Computed values

| compound | system | theory | remark | result |
|---|---|---|---|---|
| the reaction AlH(CH3)2* + TiBr4* → AlH(CH3)2Br* + TiBr3* on Al-terminated γ-TiAl(110) | - | harmonic transition-state theory on RPBE//rev-vdW-DF2 | a bond is so stretched that an adsorbate may be little more than its pieces; may include the slab's own magnetism; the barrier may be too low, as DFT didn't follow the whole path | log10 of the reverse rate coefficient in s⁻¹ per surface site at 300 °C, for unit coverages of the reacting species 2.1 |
| Si2H6(ads) → SiH3SiH2(ads) + H(ads) on MoSi2(112) (tetragonal, Si termination, Mo precoverage 19.4 nm⁻²) | simulation cell of 1.24 nm² in the surface plane | harmonic transition-state theory on RPBE//rev-vdW-DF2 | an adsorbed state may be short-lived; a pose with a barely broken bond is lower; the surface itself rearranges; the layer rearranges into a lower form than its reference; only an estimate, as no saddle converged | log10 of the reverse rate coefficient in s⁻¹ per surface site at 300 °C, for unit coverages of the reacting species 9.5 |
| reaction Al(C2H5)(acac)* → Al(acac)* + C2H5* on Al/Co-terminated CoAl(110) | acac: acetylacetonate | harmonic transition-state theory on rev-vdW-DF2 | this method missed its lab check on barriers | log10 of the reverse rate coefficient in s⁻¹ per surface site at 300 °C, for unit coverages of the reacting species 8.0 |
| the reaction MoO(acac)2(OH)* → MoO2(acac)2* + H* on Mo(321) | acac: acetylacetonate | harmonic transition-state theory on rev-vdW-DF2 | this method missed its lab check on barriers; a lower minimum than the products' lies just after the saddle | log10 of the reverse rate coefficient in s⁻¹ per surface site at 300 °C, for unit coverages of the reacting species 7.5 |
| the reaction SiI3N(CH3)2* → SiI2N(CH3)2* + I* on Si-terminated tetragonal WSi2(112) | - | harmonic transition-state theory on RPBE//rev-vdW-DF2 | - | log10 of the reverse rate coefficient in s⁻¹ per surface site at 300 °C, for unit coverages of the reacting species -3.8; log10 of the fraction of gas-phase collisions with the surface that lead to reaction at 300 °C -13.1 |
| the reaction W(CH3)Br4* → WBr4* + CH3* on W(110) | - | harmonic transition-state theory on rev-vdW-DF2 | this method missed its lab check on barriers; the saddle has no imaginary mode on a rigid slab; a reactant or product has no intact minimum; further bonds break past the saddle | log10 of the reverse rate coefficient in s⁻¹ per surface site at 300 °C, for unit coverages of the reacting species 4.2 |
| reaction Cu(cyclo[CCHCHCHCH])* → Cu* + cyclo[CCHCHCHCH]* on Al-terminated θ-CuAl2(001) | - | harmonic transition-state theory on RPBE//rev-vdW-DF2 | the surface itself rearranges; the saddle has no imaginary mode on a rigid slab | log10 of the reverse rate coefficient in s⁻¹ per surface site at 300 °C, for unit coverages of the reacting species 10.6 |
| HCN(a) → CH(a) + N(a) on the Si-terminated (111) face of CoSi2 | - | harmonic transition-state theory on optB88-vdW//rev-vdW-DF2 | the same calculation in rev-vdW-DF2 missed its lab check on barriers; the surface itself rearranges | log10 of the reverse rate coefficient in s⁻¹ per surface site at 300 °C, for unit coverages of the reacting species 7.5 |
| Ti(CH3)Cl2(a) → TiCl2(a) + CH3(a) on the Si-terminated (111) surface of TiSi2 with the C54 structure | - | harmonic transition-state theory on optB88-vdW//rev-vdW-DF2 | the same calculation in rev-vdW-DF2 missed its lab check on barriers | log10 of the reverse rate coefficient in s⁻¹ per surface site at 300 °C, for unit coverages of the reacting species 8.3 |
| NH3* → NH2* + H* on the Mo/N-terminated β-Mo2N(001) surface | - | harmonic transition-state theory on RPBE//rev-vdW-DF2 | - | log10 of the reverse rate coefficient in s⁻¹ per surface site at 300 °C, for unit coverages of the reacting species 2.4; log10 of the fraction of gas-phase collisions with the surface that lead to reaction at 300 °C -6.2 |
| reaction AlH3I* + Cu* → AlH2I* + CuH* on Cu(111) | - | harmonic transition-state theory on rev-vdW-DF2 | this method missed its lab check on barriers | log10 of the reverse rate coefficient in s⁻¹ per surface site at 300 °C, for unit coverages of the reacting species 11.6 |
| NiCl2* + Si* → NiCl* + SiCl* over the Ni-terminated δ-Ni2Si (100) surface (cell axes b < a < c) | - | harmonic transition-state theory on RPBE//rev-vdW-DF2 | the saddle is only one stage's, and another may be higher; DFT didn't follow the whole path | log10 of the reverse rate coefficient in s⁻¹ per surface site at 300 °C, for unit coverages of the reacting species 8.2 |
| fragmentation of adsorbed CH3NC(CH3)NCH into CH3NC(CH3)N and CH adspecies on Al-terminated RuAl(100) | - | harmonic transition-state theory on RPBE//rev-vdW-DF2 | the program warned about an electronic state | log10 of the reverse rate coefficient in s⁻¹ per surface site at 300 °C, for unit coverages of the reacting species 1.1 |
| Al(CH3CH(CH2)CH3)2* + RhCl3* → Al(CH3CH(CH2)CH3)2Cl* + RhCl2* on the Al/Rh-terminated RhAl(110) surface | - | harmonic transition-state theory on r²SCAN+rVV10//rev-vdW-DF2 | the same calculation in rev-vdW-DF2 missed its lab check on barriers; an adsorbate has partly split | log10 of the reverse rate coefficient in s⁻¹ per surface site at 300 °C, for unit coverages of the reacting species -2.1 |
| SiCl(CH3)3(ads) → SiCl(CH3)2(ads) + CH3(ads) on Ir(111) | - | harmonic transition-state theory on RPBE//rev-vdW-DF2 | a lower path, on which other bonds change too, may exist | log10 of the reverse rate coefficient in s⁻¹ per surface site at 300 °C, for unit coverages of the reacting species -6.6; log10 of the fraction of gas-phase collisions with the surface that lead to reaction at 300 °C -21.0 |
| dissociation of adsorbed SiHCl into adsorbed SiCl and H on Ru(0001) | - | harmonic transition-state theory on r²SCAN+rVV10//rev-vdW-DF2 | the same calculation in rev-vdW-DF2 missed its lab check on barriers | log10 of the reverse rate coefficient in s⁻¹ per surface site at 300 °C, for unit coverages of the reacting species 10.1 |